We ran hybrid DFT (HSE06) on a Si dangling bond (backed by three O) near the interface of SiO2 on Si0.75Ge0.25(001) strained to Si (3.6 Å into the amorphous SiO2 from interface 2, total charge 0, reaction: Si-H + NH3 → Si-NH2 + H2) (remark: one path at one site in one model; an end point may not be fully relaxed; the reactants have a lower arrangement; not checked against measurements) and found that its energy of the initial state relative to the neutral passivated site alone and NH3 in the gas is 0.21 eV. When the •Si≡Si3 defect near the Al2O3/Si(001) interface (0.9 Å into the Si from interface 1, the upper (001) face of Si against Al2O3, total charge 0, reaction: Si-H + NH3 → Si-NH2 + H2) is calculated with r2SCAN+rVV10 (remark: one path at one site in one model; an end point may not be fully relaxed; the path dips below its start; not checked against measurements), the energy of the initial state relative to the neutral passivated site alone and NH3 in the gas is 0.44 eV. When a Si dangling bond (backed by two Si and one O) near the interface of SiO2 on Si(001) (1.2 Å into the Si from interface 1, total charge 0, reaction: Si-H + NH3 → Si-NH2 + H2) is calculated with HISS (remark: one path at one site in one model; not checked against measurements), the energy of the initial state relative to the neutral passivated site alone and NH3 in the gas is -0.06 eV, the energy of the transition state relative to the neutral passivated site alone and NH3 in the gas is 0.87 eV and the energy of the final state relative to the neutral passivated site alone and NH3 in the gas is -0.18 eV.